Computed values

formula	symmetry	method	result
Al1 Pt8 Zn2	#12	r²SCAN	EFG V_zz (Zn) -2.39 ×10²¹ V/m²; zinc electric field gradient (EFG) asymmetry parameter 0.34; Zn quadrupolar coupling constant C_Q (absolute value) 7.04 MHz; position of the highest-frequency peak in the zinc NQR spectrum 2.07 MHz; EFG V_zz (Al) -1.15 ×10²¹ V/m²; aluminum electric field gradient (EFG) asymmetry parameter 0.79
Bi2 La4 P1 Se1	#10	r²SCAN+rVV10	EFG V_zz (P) -0.57 ×10²¹ V/m²; phosphorus electric field gradient (EFG) asymmetry parameter 0.51; EFG V_zz (Se) -2.22 ×10²¹ V/m²; selenium electric field gradient (EFG) asymmetry parameter 0.42